Calculated properties

## post-perovskite diiron trioxide (Cmcm, #63), +2.4% biaxial strain in the (010) plane
r²SCAN results
net moment: 2.0 μB/atom
observed: unstrained Fe2O3 (γ (maghemite)): saturation moment per atom = 0.478 μB (0 K)

## BaCo₂Sn₂ (I4/mmm, #139)
GGA-PBEsol results
net moment: 0.2 μB/atom

## Co₆PtNi₅ (Immm, #71)
GGA-PBEsol results
net moment: 1.1 μB/atom

## Co₃PtCu₄ (P2/m, #10)
OFR2 results
net moment: 0.7 μB/atom

## HgMn3Se3Te (P3m1), spins ferromagnetic
MVS results
net moment: 1.9 μB/atom

## MnPtAl (P6₃/mmc, #194)
HSE results
net moment: 1.4 μB/atom

## Co₃Si (P6₃/mmc, #194)
r²SCAN results
net moment: 1.0 μB/atom

## Cr₂AuSe₄ (Fd-3m, #227)
HSE results
net moment: 0.8 μB/atom